First-principles data

monoclinic Hf₂VSe₄Te₂ (No. 12)
functional: r2SCAN+D3(BJ)
cell volume per atom: 25 Å3/atom

monoclinic Ag₂CdSiSe₃Te (No. 8), at 0.5 gigapascals
functional: SevenNet-l3i5 (machine-learned potential)
cell volume per atom: 28 Å3/atom

rhombohedral CuRhF₆ (copper rhodium fluoride) (No. 148)
functional: SevenNet-l3i5 (machine-learned potential)
cell volume per atom: 13 Å3/atom

tetragonal Ca₇Sb₃O₂ (No. 139)
functional: HSE06
cell volume per atom: 24 Å3/atom